Computed values

At the rVV10+SOC level, Sn3S3Se2Te (space group P3m1) shows a mean density of states in a window of roughly ±0.2 eV centred on EF of 0.462 states/eV per atom.
According to rev-vdW-DF2+SOC, alpha-MoB2 (space group P6/mmm) has a mean density of states in a window of roughly ±0.2 eV centred on EF of 0.493 states/eV per atom.
At the WC level, cubic MgLuScIn (space group F-43m, No. 216) shows a mean density of states in a window of roughly ±0.2 eV centred on EF of 0.777 states/eV per atom and an average Fermi velocity of 3.007 10⁵ m/s.
According to HSE06, Heusler FeCo2Ge (under uniaxial strain of +0.8% in the [111] direction) has a mean density of states in a window of roughly ±0.2 eV centred on EF of 0.117 states/eV per atom, a spin polarization near the Fermi level of 99.78 %, a maximum spin magnetic moment on a single atom of 3.311 μB, an E(ε) − E(0) of 0.718 meV per atom and a tension-positive uniaxial stress of 2.487 GPa.
According to PBEsol, hexagonal Y2C (space group P63/mmc, No. 194) has a mean density of states in a window of roughly ±0.2 eV centred on EF of 1.020 states/eV per atom and a ΔE relative to R-3m of 36.88 meV per atom.
At the rMS-RPBEl level, cubic Ca3InO (space group Pm-3m, No. 221) (at 6 GPa) shows a mean density of states in a window of roughly ±0.2 eV centred on EF of 0.667 states/eV per atom.
According to r²SCAN, tetragonal ZnTaN2 (space group I41/amd, No. 141) has a mean density of states in a window of roughly ±0.2 eV centred on EF of 0.209 states/eV per atom.
At the r²SCAN level, RhNiSi4 (space group R-3m) shows a mean density of states in a window of roughly ±0.2 eV centred on EF of 0.165 states/eV per atom, a ħω_p (directional average) of 5.134 eV, an unscreened plasma energy in the basal plane of 5.327 eV, an unscreened plasma frequency along c of 4.724 eV, a directionally averaged resistivity–mean free path product of 17.97 10⁻¹⁶ Ω m² and a basal-plane ρλ of 16.60 10⁻¹⁶ Ω m².